Cs3Al2Sb3 (space group P21/m)
functional: r²SCAN+rVV10
calculated Eg: 1.00 eV

Cu2HgSiSe4 (space group Pmn21), vacant silicon site (Va_Si), in the growth that favours it most
functional: r²SCAN with HSE06 band edges
remark: further charges may be stable
midgap formation energy: 2.29 eV

Sr2Bi2Ti2OF2 (space group I4/mmm), neutral Bi vacancy, Bi-rich
functional: DFT (r2SCAN)
defect formation enthalpy ΔHf: 2.30 eV

FeSbSe (space group P21/c), vacant antimony site (Va_Sb)
functional: r²SCAN with HSE06 band edges
remark: further charges may be stable
(2+/0) charge transition level above the VBM: 0.65 eV
(2+/0) charge transition level below the CBM: 0.52 eV
(0/2-) charge transition level above the VBM: 0.78 eV
(0/2-) charge transition level below the CBM: 0.39 eV

Cu2Zn0.5Mn0.5SiSe4 (space group Pmn21), random alloy
functional: DFT (r2SCAN)
site-averaged size of the atomic-sphere spin moment on manganese: 4.26 Bohr magnetons

RbGe3As3 (space group Pnma), Si on As's site, site 4c at 0.04 0.25 0.87
functional: hybrid DFT (HSE06)
(0/-) charge transition level above the VBM: 0.06 eV
(0/-) charge transition level below the CBM: 1.16 eV

inverse spinel NiGa2O4 (space group P4122), (110) surface plane, top layer half a layer of Ga, then NiGaO4, Ga, NiGaO4, Ga, NiGaO4 and Ga, from the bulk band edges
functional: hybrid DFT (HSE06)
ionisation energy: 6.81 eV

PbAlO(BO3) (space group Pnma), (001) surface, ending in O over Pb, B, 2 O, O and 2 Al, from the bulk band edges
functional: hybrid DFT (HSE06)
ionisation energy: 7.68 eV